Task: estimate the LDA result for a rhombohedral BeGeAs2(11-20) slab [R3m, #160] (t_film = 5.7 Å).
Answer: specific surface energy 0.96 J m⁻²

Q: What does rSCAN give for the (11-20) surface of Zn3STe2 [P3m1] (4.1 Å film) (remark: doubtful: it includes the strain energy of another functional's geometry)?
A: The specific surface energy is 0.21 J m⁻².